Simulation summary

Formula & Symmetry & System & Theory & Remark & Calculated minimum direct energy gap [eV] \\
\hline
BAlN2 & P3m1 & - & GW (G₀W₀@PBE) & - & 6.624 \\
In2GaAlAs4 & Pmm2 & - & GGA-PBE & doubtful: the gap is so narrow that the bands may be crossed or inverted & 0.054 \\
MoSTe & R3m & (0001) biaxial strain, ε = -2.4% & GW (G₀W₀@PBE) & - & 1.625 \\
strontium zirconate & Imma & - & HSE03 & - & 5.056 \\